## unsupported (011) nanosheet comprising 5 cationic layers of orthorhombic Pbcn-ZrO2, indexed on a 5.0 × 5.6 × 5.2 Å cell, bare
HSE06 on r2SCAN+rVV10 geometries results
remark: not checked against measurements; the Pbcn crystal isn't quite a minimum; it may have no barrier to the lower form; only metastable; the k-mesh can miss a band edge
electron affinity measured from the bulk EC to the mean of the two surface vacuum levels: 1.12 eV

## gaseous NbMe5⁻, doublet, anion of: pentamethylniobium
ωB97X-D3(BJ) results
zero-point vibrational energy (ZPVE): 4.675 eV

## gaseous FeCp, name: (cyclopentadienyl)iron
B2GP-PLYP-D3(BJ)//ωB97X-D3(BJ) results
remark: not checked against measurements; a ground state's spin is unsure; an electronic state is unsure
vertical electron affinity EA_v: 0.45 eV

## bare W(110), triethylaluminium adsorbed on a full inhibitor layer of (dimethylamino)trimethylsilane (bound by SiMe3(NMe2) → SiC5H14N* + ½ H2; 2.0 per nm²), less one molecule per cell,, 1.48 nm² cell, gas at 10 Pa
transition-state theory on rev-vdW-DF2//r2SCAN+rVV10 results
remark: not checked against measurements; with estimated vibrations
log10 of the equilibrium site occupancy (fraction of sites) by the intact molecule at 250 °C, neglecting reactions: 0.0

## NbSi2 (space group P6_222), Al on the Nb site (Al(Nb))
PBEsol + defect scattering theory results
remark: not checked against measurements
direction-averaged residual resistivity per atomic percent in the dilute limit: 60.4 μΩ cm per at.%

## Ge, substitutional C (C(Ge)), neutral
r2SCAN + T-matrix and Boltzmann transport results
remark: this method missed its lab check
critical defect density nc for a 10% loss of lattice thermal conductivity (LTC) at 300 K: 3.1e+19 cm⁻³
critical defect density nc for a 50% loss of lattice thermal conductivity (LTC) at 300 K: 6.4e+20 cm⁻³

## bare Cu(111), reaction HfCp(NMe2)3 → C11H22HfN3* + H* (by C-H scission; HfCp(NMe2)3 = (cyclopentadienyl)tris(dimethylamido)hafnium) at a full inhibitor layer of butyl(dimethylamino)dimethylsilane (bound by SiMe2(nBu)(NMe2) → SiC8H20N* + ½ H2; 1.3 per nm²), 1.48 nm² cell, gas at 10 Pa
transition-state theory on r2SCAN+rVV10 results
remark: not checked against measurements; a product has no bond to the surface, and might desorb; with estimated vibrations
log10 of the rate constant of the reverse reaction in s⁻¹ at 250 °C: 12.6

## beta-Ga2O3 (space group C2/m), C on the O site (C(O)), on the O site with 3 Ga neighbours at a mean 1.87 Å, net spin 1 μB at charge +5 and 0 μB at charge +4
DD-r2SCAN results
remark: it has rearranged away from the named sites; the same atoms are lower as another defect; an unsure charge correction; the host also self-traps holes; such values missed their lab check
optical ionization energy (vertical) for hole detrapping from charge +5: 3.73 eV

## step AlI* + H* ⟶ HI* + Al* on the mixed Al/Co-terminated CoAl(110) slab
rev-vdW-DF2 results
remark: this method puts whole depositions too far uphill
ΔrE for separately adsorbed species: 2.10 eV

## gas-phase dissociative electron attachment e⁻ + SiMe(OSiH3) → Si(OSiH3) + CH3⁻
ωB97M-V//ωB97X-D3(BJ) results
remark: not checked against measurements
thermodynamic threshold (T = 0 K): 3.18 eV

## amorphous HfO2 with 6.7 OH/nm², reaction [C6H6N]* + Ru(EtCp)2 → EtCp* + [C6H6N]Ru(EtCp) (Ru(EtCp)2 = bis(ethylcyclopentadienyl)ruthenium) at a full inhibitor layer of aniline (bound by aniline + OH* → C6H6N* + H2O; 4.2 per nm²), 1.19 nm² cell
HSE06-D3(BJ)//r2SCAN+rVV10 results
remark: not checked against measurements; from a constrained structure, not a true saddle; one patch of a glass that a learned potential made
ETS relative to the separated reactants: 5.26 eV
surface reaction barrier starting from the adsorbed state: 6.10 eV

## otherwise bare Si(001)-2×1 with one C atom paired with the first atom in its dimer, reaction H* + H* → H2(g) (recombinative desorption) at neighbouring atoms of two dimers in one row (Si-H and Si-H), 2.36 nm² cell
r2SCAN+rVV10 results
zero-point correction to the activation barrier: -0.12 eV
ΔZPE of reaction (to separated products): -0.15 eV

## anatase-type TiO2 doped with 1 Ti-site Al and 1 O-site F per 16 formula units, lowest arrangement found, stress-free
r2SCAN+rVV10 results
remark: this method missed its lab check; these methods wrongly put other TiO2 phases below rutile
relative energy (rutile = 0): 13.6 meV per formula unit

## gaseous HfCl4(NCMe)⁺, doublet, cation of: (acetonitrile)tetrachlorohafnium
ωB97X-D3(BJ) results
∠(Cl–Hf–N)_max: 147 °

## amorphous In-Zn oxide (In:Zn = 2:1), H atom (neighbours Zn at 1.62 Å (which has 3 O), In at 2.13 Å (5 O), In at 2.23 Å (5 O); nearest O at 2.49 and 2.62 Å) at an O vacancy holding one H (charge +1; as H on metal; the missing O was bonded to 3 In and 1 Zn; nearest metals Zn at 1.8 Å, In at 2.1 Å, In at 2.3 Å, In at 2.6 Å and In at 3.4 Å)
LAK on r2SCAN geometries results
remark: such values missed their lab check, which had only other elements; a learned potential made the glass
NQCC C_Q for ²H: 0.059 MHz
EFG tensor asymmetry: 0.47

## bixbyite In2O3 (space group Ia-3), pair made of a vacant O site and H in an interstitial position (Va(O)–H(i)), net spin 1 μB at charge +2 and 0 μB at charge +1, in a metastable form at charge +1
DD-r2SCAN results
remark: one charge is never the lowest (negative U); the pair isn't bound at some charges
ΔQ (+2/+1): 3.03 amu^½ Å
maximum ionic displacement between the +2 and +1 charge states: 0.17 Å

## polar orthorhombic (Pca21) HfO2 with Sn on 3.12% of the cation sites and uncompensated vacancies on 3.12% of the O sites, stress-free, one quasi-random Hf31SnO62 cell, single domain, axis 1 the long one and 3 along the polarization as counted from fluorite
r2SCAN+rVV10 results
clamped-ion e33: 0.62 C/m2
ionic contribution to the piezoelectric coefficient e33: -1.91 C/m2
clamped-ion elastic stiffness C33: 444 GPa

## gaseous AlPh, name: phenylaluminium
ωB97M-V//ωB97X-D3(BJ) results
remark: not checked against measurements
IE_ad: 7.57 eV

## H interstitial in low-density amorphous InGaZnO4 (5.53 g/cm³), charge +1, as a hydroxyl whose O is bonded to Zn at 1.87 Å, Zn at 1.93 Å, with the next O 1.64 Å from H
r²SCAN results
remark: a learned potential made the glass; this method's wavenumbers just missed their lab check
ν_O-H (harmonic): 3200 1/cm
bond length d(O-H): 0.989 Å
H Bader charge: 0.63 e

## Mo/N-terminated β-Mo2N(001) with adsorbed CHNH
rev-vdW-DF2 results
shortest C-Mo distance (adsorbate C, surface Mo): 2.15 Å
shortest N-Mo distance (adsorbate N, surface Mo): 2.16 Å
d(C–H) in the adsorbate: 1.11 Å
d(C–N) in the adsorbate: 1.43 Å
d(N–H) in the adsorbate: 1.03 Å

## non-crystalline In–Ga–Zn oxide with [In]:[Ga]:[Zn] = 2:3:1, O atom (bonded to 2 In and 1 Ga at 1.77 to 2.09 Å), defect-free, quenched sample 2
LAK on r2SCAN geometries results
remark: such values missed their lab check; a learned potential made the glass
oxygen-17 quadrupolar coupling C_Q: 3.83 MHz

## ScAl2 (space group Fd-3m), 0.2 at.% excess Al
r2SCAN + transition-state theory with r2SCAN vibrations results
remark: this method missed its lab check on diffusion in compounds; a lower path may exist
-d ln D/d(1/kBT) at 300 °C, D being the net-transport (not tracer) diffusivity of Sc: 1.88 eV
log10 of the mass-transport (non-tracer) diffusion coefficient of Sc in cm²/s at 100 °C: -29.2
log10 of the mass-transport (non-tracer) diffusion coefficient of Sc in cm²/s at 300 °C: -20.3
log10 of the mass-transport (non-tracer) diffusion coefficient of Sc in cm²/s at 400 °C: -17.9
pre-exponential term D0 of Sc diffusion (net transport, not tracer): 0.0002 cm²/s
diffusion activation volume of Sc, net mass transport rather than tracer: 1.27 atomic volumes

## germanium dangling bond with two Si back-bonds and one Ge back-bond near the SiO2/Si0.5Ge0.5(001) interface, Si0.5Ge0.5 relaxed, 0.9 Å into the Si0.5Ge0.5 from interface 1, total charge 0, reaction: Ge• + H2O → Ge-OH + H
r²SCAN results
remark: one path at one site in one model; the released atom ends up bonded, not free; the products have a lower arrangement; only H's modes are counted; not checked against measurements
zero-point energy correction to the forward activation energy, with hydrogen: -0.220 eV
ΔE_ZPE‡ (forward, D): -0.156 eV
ΔZPE‡_rev (H): -0.080 eV
zero-point shift of the backward barrier, ²H: -0.057 eV
reaction ZPE change, products minus reactants, with ¹H: -0.140 eV
difference in zero-point energy between products and reactants, with deuterium: -0.099 eV

## Al3Pd2 (space group P-3m1), antisite disorder, long-range order parameter 0.75, where 1 is ordered and 0 random
PBEsol results
density: 6.09 g cm⁻³
(V − V_perfect)/V_perfect at equal number of lattice sites (uncertainty ≥ 0.5 pp): 1.4 %

## hydroxylated (0001) face of hexagonal La2O3 at an areal OH density of 10.0 nm⁻², butanethiol adsorbed, 1.20 nm² cell
r2SCAN+rVV10 results
remark: includes a rearrangement of the surface; the slab has a lower form; the surface has many forms, and lower ones may exist
shortest adsorbate–surface H–O distance (H of the adsorbate, O of the surface): 1.67 Å
shortest adsorbate–surface S–H distance (S of the adsorbate, H of the surface): 2.34 Å
maximum S-H bond elongation upon adsorption: 5 %
Bader charge of the adsorbate: -0.06 e

## 2H-WS2, Cu on the W site (Cu(W))
DD-RSH-CAM results
remark: a lower state may be missing; this method missed its lab check
minimum stable charge q_min: -2 e

## GaAs, Ni on the Ga site (Ni(Ga)), net spin 3 μB at charge 0 and 2 μB at charge -1
DD-r2SCAN results
remark: such values missed their lab check
full width at half maximum of the emission band at 0 K for electron capture at charge 0: 0.11 eV

## amorphous Al2O3 with 7.2 OH/nm², (dimethylamino)dimethyl(octyl)silane adsorbed, 2.22 nm² cell, gas at 10 Pa
transition-state theory on r2SCAN+rVV10 results
remark: not checked against measurements; crowded by its periodic images; one patch of a glass that a learned potential made; the slab has a lower form
log10 of the equilibrium site occupancy (fraction of sites) by the intact molecule at 250 °C, neglecting reactions: -3.0

## Si3Ge in the P-4m2 structure with 3.12% substitution of Ge by B (3.8×10²⁰ cm⁻³), ordered alloy, periodic array of neutral dopants, at the undoped r2SCAN lattice, no spin-orbit coupling
HSE06 on r2SCAN geometries results
remark: not checked against measurements
p/NA: 1
calculated Eg (undoped host): 0.905 eV

## GaN (space group P6_3mc), wurtzite structure, in compression along [2-1-10], other stresses relaxed
PBEsol results
remark: past the first instability in r2SCAN
true compressive stress at 16% compression: 64.3 GPa
true compressive stress at 18% compression: 77.7 GPa
true compressive stress at 20% compression: 92.3 GPa
true compressive stress at 22% compression: 108.1 GPa
true compressive stress at 24% compression: 126.1 GPa
true compressive stress at 26% compression: 139.3 GPa

## otherwise H-covered Si(001)-2×1, reaction Si3H8(g) → Si2H5* + SiH3* (dissociative adsorption) at the two atoms of one dimer (bare Si and bare Si), 2.36 nm² cell
r2SCAN+rVV10 results
remark: not checked against measurements
reactant adsorption energy (negative if bound): -0.60 eV
E(product) − E(separated reactants): -2.77 eV

## gaseous Sn(NMe2)2(OiPr)2
PBE0-D3(BJ) results
distance from the central Sn to the ligand N atom: 1.999 Å
distance from the central Sn to the ligand O atom: 1.966 Å
IAO atomic charge at the Sn center: 1.61 e
net atomic charge of the central tin atom by Bader partitioning: 2.30 e